Within HSE06, CdSr₂H₆ (P3̄m1) is found to have a calculated band gap of 1.91 eV.
Within PBEsol, In3ScO6 (R-3) (+3.6% shear strain between [11-20] and [0001]) (remark: doubtful) is found to have a hole mass (harmonic mean over directions) of 2.148 m_e.
Within PET-MAD-S 1.6 (machine-learned potential), AgMgRbTe₂ (Cmme) is found to have a lowest optical phonon at the zone centre (negative if imaginary) of -28.70 cm⁻¹.
VTi₂SSe₅ (P3m1) (+1.5% shear deformation between [112̄0] and [11̄00]) was studied in HSE06+D3(BJ), where its calculated band gap equals 0.00 eV.
Within rev-vdW-DF2, ZrTeS₂ (Pm) (biaxially strained by +1% in the (001) plane) is found to have a volume of 23.9 Å³ per atom.
Li8Si (I4/mmm) was studied in PET-OMAD-S (machine-learned potential), where its lowest optical phonon at the zone centre (negative if imaginary) equals 115.8 cm⁻¹.
Within SevenNet-l3i5 (machine-learned potential), Nb₃WC₂N₂ (P3m1) (remark: without LO-TO splitting) is found to have a highest zone-center phonon of 707 cm⁻¹.
Within MACE-MPA-0 (machine-learned potential), Zr₆C (P3̄1m) is found to have an elastic constant C44 of 28.59 GPa, a Poisson's ratio (Hill average) of 0.348, a longitudinal speed of sound in a polycrystal of 4.666 km/s, a transverse speed of sound in a polycrystal of 2.253 km/s and an elastic Debye temperature of 274.0 K.
Al₂CuCoRu₂Ti₂ (P4̄m2) (P4̄m2 ordering, 100% unlike pairs) was studied in AM05, where its density of states within about 0.4 eV of the Fermi level equals 0.563 states/eV per atom.
ordered Mg₀.₂₅Zn₀.₇₅S₀.₂₅Te₀.₇₅ (Amm2) (-1% uniaxial deformation along [100]) was studied in evGW0@r2SCAN, where its calculated smallest direct gap equals 1.764 eV.
Within HSE06, Ba2Li6In (P-3m1) is found to have a volume of 29.3 Å³ per atom.
ordered Mg₀.₃₇₅Zn₀.₆₂₅S₀.₇₅Te₀.₂₅ (P3m1) was studied in PBEsol, where its volume equals 22.6 Å³ per atom.
Within SOGGA, Pt₂Zr (Immm) is found to have a formation energy of -0.96 eV per atom.
HfAg₂SeO₆ (Fm3̄m) was studied in QSGW, where its calculated smallest direct gap equals 4.361 eV.
Within r²SCAN, Mg2MoS5 (Cmcm) (at 15 GPa) is found to have a reflectance at 589 nm of 46.93 %, a refractive index at 589 nm of 2.701, an extinction coefficient at 589 nm of 2.581, a refractive index at 193 nm of 2.220 and an extinction coefficient at 193 nm of 1.381.
Within MS-B86bl, ordered RhPdSb₀.₅As₀.₅ (P4mm) (-2% uniaxial deformation along [110]) is found to have a calculated band gap of 0.00 eV.
ScSCl (R3m) was studied in rev-vdW-DF2, where its bulk modulus equals 20 GPa.
Au₃Mo (R3̄m) was studied in PBEsol, where its lowest optical phonon at the zone centre (negative if imaginary) equals 41.77 cm⁻¹.
Mg2IrRhZn4 (Amm2) was studied in HSE06, where its volume equals 16.6 Å³ per atom.
Within LDA, Ni2Pd4Cu3In3 (P3m1) is found to have a density of states within about 0.4 eV of the Fermi level of 0.570 states/eV per atom.
Within HSE06, Nb₃Co₂Ge₄ (C2/m) is found to have a density of states within about 0.2 eV of the Fermi level of 0.367 states/eV per atom, a spin polarisation near the Fermi level of 7.86 % and a largest spin moment on one atom of 1.231 μB.
Within OFR2, MoRb₂OCl₅ (I4mm) (remark: doubtful) is found to have an electron effective mass of 2.02 electron masses.
Within PBEsol, VInBaF₆ (P312) is found to have a magnetic moment of 0.22 μB per atom.
NaAlSe2 (I-42d) was studied in r²SCAN, where its formation energy equals -1.23 eV per atom.